Simulation summary

Q: What does B3LYP-D4/C-PCM with 12 explicit outer waters give for aqueous-phase [Mn(NO3)2(H2O)4] (pentagonal bipyramidal, sextet, ligand bound by 3 O; ligand, in any protonation state: nitrate)?
A: The mean manganese–ligand oxygen bond length is 2.411 Å, the average Mn–O distance to the coordinated water molecules is 2.211 Å, the number of H-bonds donated by the solute to the outer waters is 6 and the total number of HBs accepted from the outer solvating waters is 7.